- 3C-SiC (F-43m, No. 216), Au dopant on a Si site, 3C polytype, charge -1, spin 1, about C3v symmetry, nucleus: C with 4 Si at 1.87 to 1.89 Å, 4.82 Å from the atom with the most spin, mean of 3 alike: PBEsol on HSE06 geometries (remark: the ground state is unsure) ¹³C isotropic hyperfine parameter a_iso 2.09 MHz, dipolar part of the ¹³C hyperfine interaction, (A∥ − A_iso)/2 1.23 MHz, net unpaired spin inside the atomic Voronoi polyhedron 0.021 electrons